DFT results

compound & space group & system & functional & remark & result & observed \\
\hline
Fe$_{3}$Co$_{3}$Ni$_{2}$ & Pmmm & - & DFT (PBEsol) & - & density ρ 8.942 g/cc; average nearest-neighbor distance ⟨d$_{NN}$⟩ 2.451 Å; a-axis length 3.441 Å; lattice parameter b 3.508 Å; lattice parameter c 7.104 Å; mean distance between the nickel site and the 12 closest atoms 2.475 Å & - \\
ditin trioxide & P2$_{1}$/c & - & DFT (r2SCAN) & - & density ρ 6.741 g/cc; average nearest-neighbor distance ⟨d$_{NN}$⟩ 2.083 Å; a-axis length 7.409 Å; lattice parameter b 5.412 Å; lattice parameter c 7.684 Å; lattice angle β of the conventional cell 114.1 degrees & - \\
InFeSeTe & P3m1 & - & rev-vdW-DF2 & - & density ρ 6.152 g/cc; average nearest-neighbor distance ⟨d$_{NN}$⟩ 2.579 Å; a-axis length 4.172 Å; lattice parameter c 13.51 Å; mean distance between the iron site and the 4 closest atoms 2.448 Å & - \\
cubic strontium titanium oxide & - & (001) in-plane biaxial strain of +1% & DFT (PBE) & - & density ρ 4.909 g/cc; average nearest-neighbor distance ⟨d$_{NN}$⟩ 2.138 Å; minimum first-shell distance around Sr 2.792 Å; maximum first-shell bond length around strontium 2.815 Å; out-of-plane strain ε$_{⊥}$ for the (001) orientation -0.604 % & unstrained SrTiO3 (perovskite, cubic, Pm-3m): density = 5.116 g/cm³ (298 K, X-ray) \\
hafnium(IV) silicate & I4$_{1}$/amd & - & DFT (PBEsol) & - & density ρ 6.953 g/cc; average nearest-neighbor distance ⟨d$_{NN}$⟩ 1.711 Å; a-axis length 6.582 Å; lattice parameter c 5.966 Å; mean distance between the hafnium site and the 8 closest atoms 2.184 Å & density = 7 g/cm³ (hafnon, zircon type), a = 6.573, c = 5.964 Å (hafnon) \\
Mg3Cu2O4Cl2 & I4/mmm & - & r²SCAN+D3(BJ) & - & density ρ 3.975 g/cc; average nearest-neighbor distance ⟨d$_{NN}$⟩ 2.129 Å; a-axis length 3.712 Å; lattice parameter c 20.31 Å; average first-shell bond length around the Mg site 2.314 Å & - \\
RbYMo2O6 & P4/mmm & - & DFT (PBE) & - & density ρ 6.098 g/cc; average nearest-neighbor distance ⟨d$_{NN}$⟩ 2.139 Å; a-axis length 4.003 Å; lattice parameter c 7.858 Å; mean distance between the molybdenum site and the 6 closest atoms 1.998 Å & - \\
cesium hexafluorotitanate(IV) & P$\bar{3}$m1 & - & DFT (PBE) & - & density ρ 3.974 g/cc; average nearest-neighbor distance ⟨d$_{NN}$⟩ 2.184 Å; a-axis length 6.304 Å; lattice parameter c 5.192 Å; mean distance between the cesium site and the 12 closest atoms 3.261 Å & density = 4.1 g/cm³, a = 6.15, c = 4.96 Å (hexagonal, X-ray diffraction) \\
body-centered cubic metallic silver & - & - & DFT (PBE) & - & density ρ 9.996 g/cc; average nearest-neighbor distance ⟨d$_{NN}$⟩ 2.855 Å; a-axis length 3.297 Å; mean distance between the silver site and the 8 closest atoms 2.855 Å & Ag (cubic close-packed, Fm-3m): density = 10.5 g/cm³ \\
ordered Hf$_{0.25}$Zr$_{0.75}$Se$_{2}$ & P$\bar{4}$m2 & - & DFT (PBEsol) & - & density ρ 6.470 g/cc; average nearest-neighbor distance ⟨d$_{NN}$⟩ 2.668 Å; a-axis length 4.583 Å; lattice parameter c 13.24 Å; mean distance between the selenium site and the 2 closest atoms 2.668 Å & - \\
HfZr$_{2}$TiSe$_{8}$ & Amm2 & - & DFT (PBE) & - & density ρ 4.859 g/cc; average nearest-neighbor distance ⟨d$_{NN}$⟩ 2.576 Å; a-axis length 3.746 Å; lattice parameter b 10.57 Å; lattice parameter c 17.96 Å; mean distance between the selenium site and the 2 closest atoms 2.613 Å & - \\
rock-salt rubidium chloride & Fm$\bar{3}$m & - & DFT (PBE) & - & density ρ 2.671 g/cc; average nearest-neighbor distance ⟨d$_{NN}$⟩ 3.350 Å; a-axis length 6.700 Å; mean distance between the chlorine site and the 6 closest atoms 3.350 Å & density = 2.825 g/cm³ (rock salt, 300 K, X-ray density), a = 6.57 Å (NaCl structure) \\
RuPt$_{2}$NiSi$_{4}$ & Pm & - & DFT (PBEsol) & - & density ρ 9.979 g/cc; average nearest-neighbor distance ⟨d$_{NN}$⟩ 2.379 Å; a-axis length 5.452 Å; lattice parameter b 3.326 Å; lattice parameter c 6.078 Å; lattice angle β of the conventional cell 90.06 degrees & - \\
CoCuAl4 & I422 & - & DFT-LDA & - & density ρ 4.711 g/cc; average nearest-neighbor distance ⟨d$_{NN}$⟩ 2.448 Å; a-axis length 5.831 Å; lattice parameter c 4.777 Å; mean distance between the cobalt site and the 10 closest atoms 2.460 Å & - \\
BaSnSO6 & F-43m & - & DFT (PBE) & - & density ρ 5.584 g/cc; average nearest-neighbor distance ⟨d$_{NN}$⟩ 1.881 Å; a-axis length 7.702 Å; mean distance between the tin site and the 6 closest atoms 2.126 Å & - \\
Pt$_{4}$S$_{3}$Se$_{2}$Te$_{3}$ & P3m1 & - & PBE+D3(BJ) & - & density ρ 9.511 g/cc; average nearest-neighbor distance ⟨d$_{NN}$⟩ 2.572 Å; a-axis length 3.605 Å; lattice parameter c 21.98 Å; mean distance between the platinum site and the 6 closest atoms 2.584 Å & - \\
Sn$_{2}$BiTaO$_{6}$ & Pmm2 & - & rVV10 & - & density ρ 7.069 g/cc; average nearest-neighbor distance ⟨d$_{NN}$⟩ 2.081 Å; a-axis length 3.924 Å; lattice parameter b 8.026 Å; lattice parameter c 5.395 Å; mean distance between the tin site and the 6 closest atoms 2.579 Å & - \\
B1 gallium mononitride & - & (001) in-plane biaxial strain of -1.5% & DFT (PBE) & - & density ρ 7.233 g/cc; average nearest-neighbor distance ⟨d$_{NN}$⟩ 2.105 Å; minimum first-shell distance around Ga 2.105 Å; maximum first-shell bond length around gallium 2.170 Å; out-of-plane strain ε$_{⊥}$ for the (001) orientation 1.552 % & unstrained GaN (hexagonal, P63mc): density = 6.1 g/cm³ (293 K) \\
Ca$_{2}$WReO$_{6}$ & Fm$\bar{3}$m & - & DFT (PBEsol) & - & density ρ 7.491 g/cc; average nearest-neighbor distance ⟨d$_{NN}$⟩ 2.113 Å; a-axis length 7.853 Å; mean distance between the calcium site and the 12 closest atoms 2.777 Å & - \\
Ba$_{2}$PbZrO$_{6}$ & P4/mmm & - & DFT (PBEsol) & doubtful & density ρ 7.381 g/cc; average nearest-neighbor distance ⟨d$_{NN}$⟩ 2.264 Å; mean distance between the lead site and the 6 closest atoms 2.140 Å & - \\
WS3 & P6/mmm & - & PBE+D3(BJ) & - & density ρ 4.243 g/cc; average nearest-neighbor distance ⟨d$_{NN}$⟩ 2.330 Å; a-axis length 9.039 Å; lattice parameter c 4.646 Å; shortest W–X distance (X any atom) 2.323 Å & - \\
lithium aluminum nitride & I4$_{1}$/amd & - & DFT (PBEsol) & - & density ρ 2.044 g/cc; average nearest-neighbor distance ⟨d$_{NN}$⟩ 1.885 Å; a-axis length 7.036 Å; mean distance between the aluminum site and the 2 closest atoms 1.776 Å & Li3AlN2 (cubic, Ia-3): density = 2.33 g/cm³ (experimental) \\
Bi3Ta2N3O4 & I-4m2 & - & DFT (r2SCAN) & - & density ρ 11.02 g/cc; average nearest-neighbor distance ⟨d$_{NN}$⟩ 2.156 Å; a-axis length 3.794 Å; lattice parameter c 22.92 Å; average first-shell bond length around the Bi site 2.788 Å & - \\
MoOS & Cmmm & - & DFT (PBE) & - & density ρ 5.512 g/cc; average nearest-neighbor distance ⟨d$_{NN}$⟩ 2.136 Å; a-axis length 6.901 Å; lattice parameter b 8.469 Å; lattice parameter c 2.969 Å; average first-shell bond length around the Mo site 2.049 Å & - \\